Simulation summary

1. NaGeO$_6$I (P312, No. 149), -3% biaxial (0001) strain at constant perpendicular cell length: DFT-HSE06 average distance from each atom to its closest neighbor 1.917 Å, minimum first-shell distance around I 1.857 Å, distance from iodine to the furthest atom in its first coordination sphere 1.857 Å
2. BaCu2Si (Pmmn): optB88-vdW average volume per atom 21 Å³/atom
3. Sc4MgAg (P4/mmm): DFT-PBEsol (remark: without LO-TO splitting) maximum zone-center phonon frequency (no LO-TO splitting) 240 cm-1
4. NiCo$_3$V$_2$ (Cmmm, No. 65): r2SCAN+rVV10 D(E) averaged from about 0.2 eV below to about 0.2 eV above E$_F$ 1.114 states/eV per atom
5. GaInCu$_2$Se$_2$Te$_2$ (C2, No. 5), under biaxial strain of -1.5% in the (001) plane: DFT-r2SCAN distance from selenium to the furthest atom in its first coordination sphere 2.637 Å, (001) out-of-plane strain 1.169 %
6. Cu$_4$AgTi (F$\bar{4}$3m, No. 216), shear strain of +1.5% between the [001] and [110] directions: DFT-r2SCAN average distance from each atom to its closest neighbor 2.534 Å, minimum first-shell distance around Ti 2.806 Å, distance from titanium to the furthest atom in its first coordination sphere 2.968 Å
7. PdTiZr (Cmcm, No. 63): DFT-r2SCAN avg. distance from Ti to its 14 NNs 3.061 Å
8. ZrHfCa$_2$SbP$_3$ (Pm, No. 6): LAK (remark: doubtful: it includes the strain energy of another functional's geometry) formation enthalpy -1.2 eV/atom